DFT results

Within r²SCAN+rVV10, an O atom (bonded to S; accepting an H bond from O) of intact adsorbed SOCl2 on hydroxylated (-111) face of monoclinic-phase HfO2 bearing 2.3 terminal and 2.3 bridging OH groups per square nanometer (0.76 nm⁻² coverage) (remark: partly dissociated, with a bond stretched by over 18%; at best metastable, as a reacted form is lower) is found to have a bonded O–S distance of 1.45 angstrom, a length of the hydrogen bond accepted from oxygen, measured between H and the acceptor of 1.72 angstrom and a perpendicular height above the outermost heavy atom of the adsorbate-free substrate of 1.7 angstrom.